Calculated properties

compound, symmetry, functional, min. optical phonon freq. at Γ (imag. as negative) [1/cm]
cubic Pt3 Ta1, "Pm-3m, no. 221", PET-OMat-S (machine-learned potential), 94.44
trigonal Ba2 Ni1 Si2 Zn3, "P3m1, no. 156", DFT-PBEsol, 48.03
Li2MgCdSb2, P-4m2, DFT-r2SCAN, 63.34
trigonal Cu1 Mg1 S2, "P3m1, no. 156", DFT-PBEsol, 62.28
tetragonal Cr8 N1, "P4_2/mnm, no. 136", DFT-PBEsol, 125.3
orthorhombic C2 Fe1 Y1, "Amm2, no. 38", DFT-PBEsol, 197.3
rhombohedral C2 Ca1 O6 Sn1, "R-3, no. 148", SevenNet-l3i5 (machine-learned potential), 38.30
orthorhombic Au1 Ge1 Rh1 S4, "Imma, no. 74", MACE-MPA-0 (machine-learned potential), 34.77